Simulation summary

According to HSE06 on r²SCAN+rVV10 geometries, a cell of 16 CaO formula units in the NaCl structure with 2 Sr substituting for Ca (one quasi-random structure, cell and atomic positions fully optimized) (remark: not checked against measurements) has a mixing enthalpy at 0 K relative to 0.875 rock-salt CaO + 0.125 rock-salt SrO of 30.5 meV per formula unit.